DFT results

the tetragonal AlO6TaTi (110) surface (#102) was studied in r2SCAN, where its ionization potential equals 7.8 eV.